PET-MAD-S 1.6+D3(BJ) (machine-learned potential) predicts that the Fᵢ⁰ defect in CSi (No. 65) (28-atom supercell, C-rich conditions) has a formation energy E_f of -2.03 eV.
DFT-r2SCAN predicts that the V(B)⁰ defect in BNi₂ (No. 140) (24-atom supercell, Ni-rich conditions) (remark: doubtful: it includes the strain energy of another functional's geometry) has a formation energy E_f of 0.63 eV.
DFT (LDA) predicts that the V(Ge)⁰ defect (site 1 of 2) in Ge₅N₈Si (No. 82) (28-atom cell, μi = μi(pure element)) (remark: doubtful: it includes the strain energy of another functional's geometry) has a formation energy E_f of 9.23 eV.
DFT (LDA) predicts that the V(Ge)⁰ defect in GeSi₅ (No. 12) (36-atom supercell, Ge-rich conditions) has a formation energy E_f of 3.11 eV.
vdW-DF gives the V(O)⁰ defect (next to 3 Mg and 1 Pt) in Mg₂O₄Pt (No. 74) (28-atom cell, μi = μi(pure element)) (remark: doubtful: it includes the strain energy of another functional's geometry) a formation energy E_f of 3.87 eV.
PET-OMat-S (machine-learned potential) gives the Mn(Sb)⁰ defect in CuMnSb (No. 119) (24-atom cell, μi = μi(pure element)) (remark: doubtful) a formation energy E_f of 1.46 eV.
rVV10 gives the Fᵢ⁰ defect in Mo₂S₃Se (No. 156) (24-atom cell, μi = μi(pure element)) (remark: doubtful: it includes the strain energy of another functional's geometry) a formation energy E_f of -0.46 eV.
SevenNet-0 (machine-learned potential) gives the V(N)⁰ defect (site 7 of 8) in GeN₈Si₅ (No. 6) (42-atom cell, μi = μi(pure element)) a formation energy E_f of 5.61 eV.
DFT-PBEsol predicts that a neutral N vacancy in B2NP (R3m) (28-atom cell, from the pure elements) has a formation energy E_f of 2.07 eV.
DFT-PBE predicts that the V(N)⁰ defect (site 5 of 6) in AlGaN₂ (No. 8) (36-atom cell, μi = μi(pure element)) has a formation energy E_f of 4.65 eV.
r2SCAN+D4 gives the Al(In)⁰ defect in AlCu₂InO₄ (No. 164) (32-atom cell, μi = μi(pure element)) (remark: doubtful: it includes the strain energy of another functional's geometry) a formation energy E_f of -4.28 eV.
DFT-r2SCAN predicts that the Se(Mo)⁰ defect (next to 3 S and 3 Te) in Mo₂S₂SeTe (No. 156) (24-atom cell, μi = μi(pure element)) (remark: doubtful: it includes the strain energy of another functional's geometry) has a formation energy E_f of 4.89 eV.